Computed values

crystal, system, theory, remark, "impurity segregation energy from substitutional solution in bulk molybdenum, energetically most favourable site (negative if bound) [eV]"
In at the Σ5 (001) twist grain boundary in bcc Mo, one solute atom per 0.99 nm², PBEsol, the same calculation in r2SCAN missed its lab check, -0.69